DFT results

Zr4WZn3 (P4/mmm), Ag on the Zn site (next to 1 W, 5 Zn and 8 Zr), 1 in every 12 substituted | r2SCAN+rVV10 | N(E) within ~0.4 eV of EF: 0.697 states/eV per atom